Computed values

Ag₃Cu₃Ga₂ [Pmmm] | GGA-PBEsol | density of states within about 0.2 eV of the Fermi level: 0.300 states/eV per atom
TiNiSi2 [Pmn21] | HSE06 | energy of formation: -0.6 eV/atom
ordered Hf₀.₂₅Ti₀.₇₅O₂ [Cm], -1% biaxial strain in the (001) plane | GGA-PBEsol | hole mass (harmonic mean over directions): 2.947 m_e | energy relative to the unstrained cell: 2.181 meV/atom | mean in-plane stress, positive in tension: -2.663 GPa
MgHgS2 [P3m1] | r²SCAN | energy of formation: -0.9 eV/atom